Simulation summary

DD-PBE0 on HSE06 geometries predicts that a substitutional phosphorus impurity at the silicon site next to a carbon-site vacancy in 4H-SiC in P63mc (4H polytype, charge 0, spin 1/2, on the quasi-cubic site of C and the quasi-cubic site of Si, about Cs symmetry, nucleus: C with 1 P at 1.86 Å and 3 Si at 1.89 to 1.91 Å, 4.78 Å from the atom with the most spin) has an isotropic ¹³C hyperfine coupling constant of 9.12 MHz, an axial component b of the carbon-13 hyperfine tensor (A∥ = a + 2b) of 1.86 MHz and a spin-up minus spin-down electron count in the atom's Voronoi cell of 0.018 electrons.